First-principles data

| Compound | Case | Theory | Remark | Result |
|---|---|---|---|---|
| reaction iPr-amd* → CH3CH(CH3)NCCH3* + CH3CH(CH3)N* on Al-terminated NiAl(100) | iPr-amd: N,N'-diisopropylacetamidinate | r2SCAN+rVV10//rev-vdW-DF2 | the same calculation in rev-vdW-DF2 missed its lab check | activation energy from the adsorbed reactant 0.21 eV |
| elementary step RuCl4* → RuCl3* + Cl* on H-covered Ru(0001) with 11.8 preadsorbed H atoms per nm² | in-plane cell area 1.02 nm² | optB88-vdW//rev-vdW-DF2 | the same calculation in rev-vdW-DF2 missed its lab check on clean surfaces' barriers | activation energy from the adsorbed reactant 0.27 eV; saddle-point energy with respect to the gaseous reactant -3.65 eV; difference in gas-referenced transition-state energy between the covered and clean surfaces (covered − clean) 2.12 eV |
| dissociation of adsorbed Al(C<sub>2</sub>H<sub>5</sub>)<sub>2</sub>F into adsorbed Al(C<sub>2</sub>H<sub>5</sub>)<sub>2</sub> and F on the Al/Ru-terminated RuAl(110) surface | - | r2SCAN+rVV10//rev-vdW-DF2 | the same calculation in rev-vdW-DF2 missed its lab check; the slab's lower magnetic state isn't used; the top lies below the separated reactants or products | activation energy from the adsorbed reactant 0.44 eV; saddle-point energy with respect to the gaseous reactant -1.92 eV |
| reaction Cu(hfac)(cod)* → Cu(hfac)* + cod* on Al-terminated θ-CuAl2(001) precovered with 1.6 hfac per nm² | 1.83 nm² cell, cod: 1,5-cyclooctadiene, hfac: hexafluoroacetylacetonate | optB88-vdW//rev-vdW-DF2 | the same calculation in rev-vdW-DF2 missed its lab check on clean surfaces' barriers; the surface itself rearranges; the layer rearranges into a higher form than its reference, and a lower one may exist; an adsorbed state may be short-lived; it may split as it lands; the barrier may be far too high, as the path may not begin at the reactant's lowest pose; further bonds break past the saddle | activation energy from the adsorbed reactant 1.28 eV |
| reaction MoCp(CO)2(NO)* → Mo(CO)2(NO)* + (Cp)* on Mo(110) precovered with 11.4 O per nm² | A = 1.75 nm² | optB88-vdW//rev-vdW-DF2 | the same calculation in rev-vdW-DF2 missed its lab check on clean surfaces' barriers; the layer rearranges into a higher form than its reference, and a lower one may exist; the layer has a lower arrangement that the search missed | activation energy from the adsorbed reactant 3.24 eV |
| the reaction chd* → cyclo[CH2CHCHCHCHCH]* + H* on Ir(111) precovered with 1.9 (EtCp) per nm² | 1.61 nm² cell, chd: 1,3-cyclohexadiene | RPBE//rev-vdW-DF2 | - | activation energy from the adsorbed reactant 0.62 eV |
| *SiI<sub>3</sub>N(C(CH<sub>3</sub>)(NCH<sub>3</sub>))(CH<sub>3</sub>) → *Me-amd + *SiI<sub>3</sub> on CoSi<sub>2</sub>(110) (Co/Si-term.) | Me-amd: N,N'-dimethylacetamidinate | RPBE//rev-vdW-DF2 | a lower, chelated state may have been missed; the saddle is mainly another motion than the bond's breaking; further bonds break past the saddle; the reactant is unbound in this method, so this means little; the top lies below the separated reactants or products | activation energy from the adsorbed reactant -0.04 eV |
| chlorine loss from adsorbed SiBrCl<sub>2</sub> (SiBrCl<sub>2</sub>* → SiBrCl* + Cl*) on the Mo/Si-terminated (110) slab of tetragonal MoSi<sub>2</sub> | - | optB88-vdW//rev-vdW-DF2 | the same calculation in rev-vdW-DF2 missed its lab check | activation energy from the adsorbed reactant 0.11 eV |